Compound & Space group & Case & Method & Result \\
\hline
GeSn4Te5(110) surface & I4 & 13.9 Å film & WC & E_vac − E_VBM 4.52 eV \\
Cu6O8Sc & Fm-3m & neutral missing Sc atom, 60-atom cell & r2SCAN & N(E) within ~0.4 eV of E_F 0.464 states/eV per atom \\
GaAlPSb & P-4m2 & - & WC & calculated maximum gap around the Fermi energy 0.338 eV; calculated energy of the lowest unoccupied state relative to the highest occupied state 0.338 eV \\
WIr2Al8 & Immm & - & HSEsol+SOC & N(E) within ~0.4 eV of E_F 0.203 states/eV per atom \\